Task: estimate the HSE06 result for a vacancy of F next to interstitial H in CaF2 (Fm-3m) (remark: the atom fills the vacancy).
Answer: metastable charge-state transition level (+1/0) referenced to the VBM 3.52 eV and metastable charge-state transition level (+1/0) under the CBM 5.93 eV